the reaction TiBr4* + SiI3* → TiBr3* + SiBrI3* on Si-terminated TiSi(210) (axes b < c < a) / rev-vdW-DF2 (remark: close to its periodic image, so may depend on the cell's size) / Ti-Br separation at the saddle point for the dissociating bond: 3.69 Å / forming Br-Si bond distance at the TS: 3.13 Å / rigid-slab imaginary frequency at the first-order saddle point, given as a positive number: 45 cm^-1 / total net Bader charge of the adsorbed species in the TS geometry: -1.34 e / ΔZPE‡ (forward): 0.00 eV